DFT results

Compound; Symmetry; Case; Functional; Remark; Result; measured
(0001)-oriented Ga₂Mn₂Se₅ surface; P3̄m1; -; r²SCAN+rVV10; -; ionization potential (IP) 4.41 eV; -
(100)-oriented InCu₄Mg surface; F4̄3m; -; r2SCAN meta-GGA; -; work function Φ 3.95 eV; -
ZrBaGe₃O₉; P6̄c2; -; r2SCAN meta-GGA; -; bulk modulus K 96 GPa; -
Ga₂Mg₂SrN₄; Cm; -; HSE06 hybrid DFT; -; "HSE06 conduction-band complexity factor 1; m_e* (HSE06, lightest direction) 0.23 m_0; maximum eigenvalue of the electron effective mass tensor at the HSE06 level 0.25 m_0; minimum vertical separation between the two lowest conduction bands near the CBM (HSE06) 1.93 eV; assured Fermi surface complexity factor for electrons from HSE06 1; assured conduction-band density of states effective mass at the HSE06 level 0.23 m_0"; -
Ga₂TeS; P3m1; -; rev-vdW-DF2; -; enthalpy of formation -0.32 eV atom⁻¹; -
InAuO₂; R3̄m; -; r²SCAN, averaged at 300 K, over all directions; -; avg. m_h* 0.66 m_0; -
(110)-oriented CdCu₂SiS₄ surface; I4̄2m; slab: large; the study of adsorption in HSE06+D4 (starting from r²SCAN's structures); at this coverage; H adsorption energy (HSE06+D4) 0.58 eV; -
MgTiN2; R-3m; (10-14) surface; the study of adsorption in HSE06 (starting from r²SCAN+rVV10's structures); -; CO adsorption energy (HSE06) -0.23 eV; -
CuLa₇Br₁₂; R3̄; -; r²SCAN+rVV10; -; enthalpy of formation -1.84 eV atom⁻¹; -
RhSe2; Pnma; (101) surface; PET-MAD, on structures that it relaxed and DFT didn't; on (101), C next to Rh, H to Se; dissociative adsorption energy of CH₄ with fragments on neighboring sites, relaxed and evaluated with a machine-learned potential 0.12 eV; -
Al₂Te₃; Pmmn; -; G0W0@r²SCAN; -; one-shot GW band gap 1.73 eV; Al2Te3 (phase not stated): band gap = 2.5 eV
(112̄2)-oriented BaSi₂ surface; P6/mmm; -; r2SCAN meta-GGA; -; work function Φ 3.04 eV; -